Calculated properties

NaGeCl3 in R3c (+2.25% biaxial strain in the (0001) plane) was studied in LDA, where its computed band gap equals 3.82 eV.

Within HSE06+D3(BJ), Ti3Sn2S5Se5 in P3m1 (on the lattice of Hf3Sn2S5Se5) is found to have a computed band gap of 0.60 eV.